Calculated properties

HSE06 run on RbCu2I2Br (Cmcm) finished: computed least direct gap = 3.48 eV
HSE06 run on YScF6 (Fm-3m) finished: computed least direct gap = 9.37 eV
rev-vdW-DF2 run on GeBrF3 (Cmc21) finished: computed least direct gap = 3.57 eV
HSE06 run on YbZrO3 (R-3) finished: computed least direct gap = 2.06 eV
PBE run on Sm2SF4 (R-3m) (remark: 4f levels left out) finished: computed least direct gap = 3.76 eV
HSE06 run on CuGaCl4 (P-42c) finished: computed least direct gap = 3.83 eV
HSE06 run on Li3RhO3 (P-31c) finished: computed least direct gap = 3.24 eV
HSE06 run on Sr2PtH6 (Cmce) finished: computed least direct gap = 2.12 eV